RbNa2BO3 (space group Pmmn), O vacancy, Wyck. 4f, x/a = 0.54, y/b = 0.25, z/c = 0.66 by r²SCAN with HSE06 band edges (remark: further charges may be stable) -> unpaired electrons (charge +2) 0.00, unpaired electrons (charge +1) 1, unpaired electrons (charge 0) 0.00